DFT results

PET-MAD-S 1.6 (machine-learned potential) gives ordered Hg0.75Mg0.25Se0.5Te0.5 (R3m) an arithmetic mean of the Voigt and Reuss shear moduli of 13.11 GPa, a Young's modulus E in the Hill approximation of 35.62 GPa, a C11 of 63.89 GPa, a C12 of 32.91 GPa, a C13 of 28.15 GPa and a C33 of 70.64 GPa.